Calculated properties

Within r2SCAN meta-GGA, double perovskite Ba2YSbO6 (Fm-3m) is found to have a Ba 5p orbital occupancy per atom of 5.9, a band center ε_5p − E<sub>VBM</sub> of occupied Ba states of -10.66 eV, an Y 4d orbital occupancy per atom of 1.4, a band center ε_4d − E<sub>VBM</sub> of occupied Y states of -2.43 eV, a Sb 5s orbital occupancy per atom of 0.7 and a band center ε_5s − E<sub>VBM</sub> of occupied Sb states of -7.22 eV.

Within r2SCAN+rVV10, Re<sub>2</sub>OBr<sub>8</sub> (P-1, no. 2) is found to have a Re 5d orbital occupancy per atom of 5.0, a normalized first moment of the occupied Re 5d projected density of states about E<sub>F</sub> of -3.61 eV, an O 2p orbital occupancy per atom of 4.6, a normalized first moment of the occupied O 2p projected density of states about E<sub>F</sub> of -6.36 eV, a Br 4p orbital occupancy per atom of 5.2 and a normalized first moment of the occupied Br 4p projected density of states about E<sub>F</sub> of -2.67 eV.

La<sub>2</sub>NiSe (Cmcm, no. 63) was studied in r2SCAN+rVV10, where its La 5d orbital occupancy per atom equals 2.2, its normalized first moment of the occupied La 5d projected density of states about E<sub>F</sub> equals -2.37 eV, its La 4f orbital occupancy per atom equals 0.2, its normalized first moment of the occupied La 4f projected density of states about E<sub>F</sub> equals -1.99 eV, its Ni 3d orbital occupancy per atom equals 8.9 and its normalized first moment of the occupied Ni 3d projected density of states about E<sub>F</sub> equals -1.66 eV.

Within r2SCAN meta-GGA, LaPt<sub>2</sub>Sb<sub>2</sub> (P4/nmm, no. 129) is found to have a Sb 5s orbital occupancy per atom of 1.6, a normalized first moment of the occupied Sb 5s projected density of states about E<sub>F</sub> of -10.15 eV, a Sb 5p orbital occupancy per atom of 3.3 and a normalized first moment of the occupied Sb 5p projected density of states about E<sub>F</sub> of -4.17 eV.

Within r2SCAN meta-GGA, La<sub>2</sub>Au<sub>2</sub>Al<sub>3</sub> (C2/m, no. 12) is found to have a La 5d orbital occupancy per atom of 2.3, a normalized first moment of the occupied La 5d projected density of states about E<sub>F</sub> of -2.15 eV, a La 4f orbital occupancy per atom of 0.2, a normalized first moment of the occupied La 4f projected density of states about E<sub>F</sub> of -1.77 eV, an Au 5d orbital occupancy per atom of 9.5 and a normalized first moment of the occupied Au 5d projected density of states about E<sub>F</sub> of -5.20 eV.

Li<sub>4</sub>MgBr<sub>6</sub> (Cc, no. 9) was studied in r2SCAN+rVV10, where its Br 4p orbital occupancy per atom equals 5.7 and its band center ε_4p − E<sub>VBM</sub> of occupied Br states equals -1.16 eV.

BaTaAsO<sub>6</sub> (P312, no. 149) was studied in r2SCAN meta-GGA, where its As 4p orbital occupancy per atom equals 1.1, its band center ε_4p − E<sub>VBM</sub> of occupied As states equals -5.04 eV, its O 2p orbital occupancy per atom equals 5.0 and its band center ε_2p − E<sub>VBM</sub> of occupied O states equals -2.10 eV.

Within r2SCAN meta-GGA, Ga<sub>4</sub>As<sub>3</sub>N (P-43m, no. 215) is found to have a Ga 4s orbital occupancy per atom of 1.0, a normalized first moment of the occupied Ga 4s projected density of states about E<sub>F</sub> of -7.15 eV, a Ga 4p orbital occupancy per atom of 1.5, a normalized first moment of the occupied Ga 4p projected density of states about E<sub>F</sub> of -4.20 eV, an As 4s orbital occupancy per atom of 1.4 and a normalized first moment of the occupied As 4s projected density of states about E<sub>F</sub> of -10.92 eV.